DFT results

Q: What does r2SCAN give for interstitial O near the interfaces of HfO₂ on an interfacial SiO₂ layer on Si(110) (SiO₂/Si(110) interface 1 (upper Si face), 0.7 Å into the a-SiO₂, bound to 2 Si in the 0 charge state and 2 Si in the -2 state) (remark: one site in one model; one charge is only metastable; its rebonding leaves an atom further out short of a bond; its depth differs with its charge; the same calculation in HSE06 missed its lab check)?
A: The transition level above valence band of Si (-1/-2) is 0.86 eV.

Task: estimate the HSE06 result for an O vacancy with added H near the SiO₂/Si(001) interface (d_int = 0.5 Å (in a-SiO₂, from interface #1)) (remark: one site in one model; this method missed its lab check).
Answer: transition level above valence band of Si (+1/0) 0.97 eV and transition level above valence band of Si (0/-1) 0.99 eV